DFT results

Calculations on Fr3NaPt2BiSb3 [Pm, No. 6] with r2SCAN+rVV10 yield a net magnetic moment of 0.00 μB/atom.